(310) cubic Nb4Pt4In3Ga surface [P-43m] | GGA-PBEsol | surface energy σ 2.23 J/m^2
(10-1) monoclinic Co2SnAs surface [P21/c] | r2SCAN+rVV10 | surface energy σ 1.60 J/m^2